Calculated properties

With DFT-r2SCAN, we obtain for an O atom (bonded to 3 In and 1 Zn; 2.72 Å from the defect) at an O vacancy (charge +2; the missing O was bonded to 3 In and 1 Ga; nearest metals In at 2.2 Å, Ga at 2.2 Å, In at 2.4 Å, In at 2.7 Å and Zn at 3.0 Å) in amorphous In-Ga-Zn oxide (In:Ga:Zn = 4:1:1) (remark: such values missed their lab check; a learned potential made the glass; includes a lasting rearrangement of the glass) a quadrupole coupling C_Q of ¹⁷O of 2.84 MHz and a field-gradient asymmetry η of 0.80.
Calculations on an O atom (bonded to 3 In and 1 Ga at 2.02 to 2.29 Å) in amorphous InGaZnO4 (cooled at 3 K/ps) (defect-free, quenched sample 8) with DFT-r2SCAN (remark: such values missed their lab check; a learned potential made the glass) yield a quadrupole coupling C_Q of ¹⁷O of 3.19 MHz and a field-gradient asymmetry η of 0.40.
With DFT-r2SCAN, we obtain for an O atom (bonded to 1 In, 2 Ga and 1 Zn; to 2 Ga and 1 Zn without the defect; 2.73 Å from the defect) at an O vacancy holding one H (charge -1; as H on metal; the missing O was bonded to 2 In and 1 Ga; nearest metals Ga at 1.9 Å, In at 2.2 Å, In at 2.5 Å, In at 3.5 Å and In at 3.7 Å) in amorphous oxide with a metal composition of In:Ga:Zn = 3:1:1 (remark: such values missed their lab check; a learned potential made the glass; it may ionize in a larger cell; metals trap two of the electrons, and in HSE06 such forms are almost never as stable as charge +1; the sign means little, as η is near 1) a quadrupole coupling C_Q of ¹⁷O of 1.20 MHz and a field-gradient asymmetry η of 0.97.
With HSE06 on r2SCAN geometries, we obtain for an O atom (neighbours Zn at 1.92 Å (which has 4 O), In at 2.18 Å (6 O), In at 2.23 Å (5 O), In at 2.38 Å (3 O); 3.76 Å from the defect) at an O vacancy (charge 0; the missing O was bonded to 2 In and 1 Zn; nearest metals In at 1.7 Å, Zn at 2.0 Å, In at 2.2 Å, In at 3.1 Å and Zn at 3.8 Å) in amorphous In-Zn oxide (In:Zn = 1:1) (remark: such values missed their lab check; a learned potential made the glass) a quadrupole coupling C_Q of ¹⁷O of -1.54 MHz and a field-gradient asymmetry η of 0.08.